Compound & System & Theory & Remark & Transition level above valence band of amorphous SiO2 (+1/0) [eV] & Transition level below conduction band of amorphous SiO2 (+1/0) [eV] \\
\hline
Si at the C site near the SiO2/polar 4H-SiC interfaces, model no. 3 & 0.7 Å deep in 4H-SiC from interface 1, SiO2 on the (0001) Si face, 4-fold Si-coordinated site & hybrid DFT (HSE06) & one site in one model; a metastable level; this method missed its lab check & 2.52 & 4.96 \\